Calculated properties

At the MACE-MPA-0 (machine-learned potential) level, W2Ta2S3Te3Se2 (P3m1) (remark: doubtful: it includes the strain energy of another functional's geometry) shows an enthalpy of mixing ΔH<sub>mix</sub> from the P3m1 end members W<sub>2</sub>Ta<sub>2</sub>S<sub>3</sub>Se<sub>5</sub> and W<sub>2</sub>Ta<sub>2</sub>S<sub>3</sub>Te<sub>5</sub> of 9.599 meV per atom.